Al(N(CH3)2)Cp adsorbed on Al-terminated Al3Ta(110) by rev-vdW-DF2 -> longest C-C bond length within the adsorbate 1.45 Å